{"formula": "θ-Al2O3", "sg": "C2/m", "case": "Mo substituting for Al (6-fold site), 1 in 12", "xc": "r2SCAN+rVV10", "calculated largest energy gap near the Fermi level [eV]": 2.583, "calculated gap between the highest occupied and lowest unoccupied levels [eV]": 2.583, "measured": "undoped Al2O3 (θ, C2/m): band gap = 7.4 eV"}